Simulation summary

Task: estimate the r2SCAN result for monoclinic MnPd8Ge2 (C2/m, no. 12).
Answer: formation energy -0.40 eV per atom

Task: estimate the r2SCAN result for monoclinic NH4NaLi2(SO4)2 (C2, no. 5).
Answer: formation energy -1.55 eV per atom

Task: estimate the r2SCAN result for tetragonal ordered LaAu2In0.5Al1.5 (P-4m2, no. 115).
Answer: formation energy -0.79 eV per atom

Task: estimate the r2SCAN result for tetragonal Cr2Th3N6 (I4/mmm, no. 139).
Answer: formation energy -1.48 eV per atom

Q: What does r2SCAN+rVV10 give for monoclinic PbTcO4Cl (C2/m, no. 12)?
A: The formation energy is -1.49 eV per atom.

Task: estimate the r2SCAN result for tetragonal FeIr2Pt (I-4m2, no. 119).
Answer: formation energy -0.11 eV per atom

Task: estimate the r2SCAN result for NbV6W2 (P-1).
Answer: formation energy -0.01 eV per atom

Q: What does r2SCAN+rVV10 give for NaCl-type TbSb?
A: The formation energy is -1.41 eV per atom.

Q: What does r2SCAN give for ScNi2In (P63/mmc)?
A: The formation energy is -0.43 eV per atom.

Q: What does r2SCAN give for HfTaO3N (P21)?
A: The formation energy is -2.94 eV per atom.

Q: What does r2SCAN give for cubic MgCu4Ga (F-43m, no. 216)?
A: The formation energy is -0.09 eV per atom.

Task: estimate the r2SCAN result for KNa3Cu2P2 (Pm).
Answer: formation energy -0.43 eV per atom

Q: What does r2SCAN give for Ba2NiTe2F2 (P-4m2)?
A: The formation energy is -2.39 eV per atom.

Q: What does r2SCAN give for CaZnH4 (Cmcm)?
A: The formation energy is -0.35 eV per atom.

Q: What does r2SCAN give for monoclinic Y6InP2S3 (C2/m, no. 12)?
A: The formation energy is -1.83 eV per atom.

In the lab, TiF3 (R-3c) shows a formation enthalpy of -1435 kJ/mol (298 K).
Q: What does r2SCAN+U give for TiF3 (C2/c)?
A: The formation energy is -3.68 eV per atom.